- orthorhombic Ag₃Sn(100) on hexagonal MoTe₂(0001): r2SCAN+rVV10 shortest film–substrate distance 3.00 angstrom, interfacial dipole 0.30 eV